Calculated properties

[PET-OMat-S (machine-learned potential)] Pd3Ga2Sb2 (#12): formation enthalpy = -0.42 eV per atom
[HSEsol] GeSi2C3 (#186), (11-20) plane strained biaxially by -0.8%: calculated E_gap = 2.67 eV
[LAK] rock-salt CdS (Fm-3m): bulk modulus B = 72 GPa; vs experiment: CdS (hexagonal, P63mc): bulk modulus 61.4 GPa (single crystal, 293 K, Reuss value from single-crystal elastic constants)
[DFT (PBEsol)] Zr4Ti3N7 (#12), (001) plane strained biaxially by +1%: maximum first-shell bond length around titanium = 2.247 angstrom, lattice strain perpendicular to the (001) planes = -0.697 %